Computed values

At the rev-vdW-DF2 level, an adsorbed 4-atom Ni cluster on hydroxylated monoclinic-phase HfO2(-111) carrying 2.3 terminal and 2.3 bridging OH per nm² (unreacted with the surface) (remark: the same calculation in r2SCAN+rVV10 missed its lab check) shows an energy of the heaped or upright form less the flat-lying form of -0.71 eV.
At the r2SCAN+rVV10 level, Bi6/Al(111) (unreacted with the surface) (remark: this method missed its lab check) shows an energy of the heaped or upright form less the flat-lying form of 0.62 eV.
According to r2SCAN+rVV10, Sb_5 cluster on uncovered β-Si3N4(0001) (unreacted with the surface) (remark: this method missed its lab check; the surface is metastable, as it has a lower form) has an energy of the heaped or upright form less the flat-lying form of 0.70 eV.
At the PBEsol level, an adsorbed Zn2 cluster on the basal plane of monolayer 1T-SnS2 (unreacted with the surface) (remark: the same calculation in r2SCAN+rVV10 missed its lab check; the flat form isn't level) shows an energy of the heaped or upright form less the flat-lying form of -0.22 eV.
According to PBEsol, In_3/F-TiN(111) (full F layer on the next N sites) (unreacted with the surface) (remark: the same calculation in r2SCAN+rVV10 missed its lab check; a larger cell may hold a lower, longer shape; an idealized termination) has an energy of the heaped or upright form less the flat-lying form of -0.02 eV.
At the r2SCAN+rVV10 level, a 5-atom Pd cluster on monolayer MoSe2 (unreacted with the surface) (remark: this method missed its lab check) shows an energy of the heaped or upright form less the flat-lying form of -0.26 eV.
According to rev-vdW-DF2, Ni_6 on bare wz-ZnO(10-10) (unreacted with the surface) (remark: the same calculation in r2SCAN+rVV10 missed its lab check) has an energy of the heaped or upright form less the flat-lying form of -0.12 eV.
At the RPBE level, a 6-atom platinum cluster on oxygen-covered W(110) (1/2 monolayer, three-fold hollows, 2×1) (unreacted with the surface) (remark: the same calculation in r2SCAN+rVV10 missed its lab check; a larger cell may hold a lower, longer shape; rests on an intact structure that is metastable against reacting with the surface; the flat form isn't level) shows an energy of the heaped or upright form less the flat-lying form of -0.15 eV.
At the RPBE level, a 2-atom Pt cluster on the bare RuAl(110) surface (unreacted with the surface) (remark: the same calculation in r2SCAN+rVV10 missed its lab check) shows an energy of the heaped or upright form less the flat-lying form of 2.45 eV.
At the PBEsol level, a 4-atom tin cluster on oxygen-covered Mo(110) (1/2 monolayer, three-fold hollows, 2×1) (unreacted with the surface) (remark: the same calculation in r2SCAN+rVV10 missed its lab check; a larger cell may hold a lower, longer shape) shows an energy of the heaped or upright form less the flat-lying form of 0.52 eV.
According to r2SCAN+rVV10, In5/Ir(111) (unreacted with the surface) (remark: this method missed its lab check) has an energy of the heaped or upright form less the flat-lying form of 1.08 eV.
At the RPBE level, a 4-atom Bi cluster on the bare TaC(100) surface (unreacted with the surface) (remark: the same calculation in r2SCAN+rVV10 missed its lab check) shows an energy of the heaped or upright form less the flat-lying form of 0.51 eV.
According to r2SCAN+rVV10, Al_4 on clean Si(100)-p(2×2) with buckled dimers (unreacted with the surface) (remark: this method missed its lab check) has an energy of the heaped or upright form less the flat-lying form of 1.92 eV.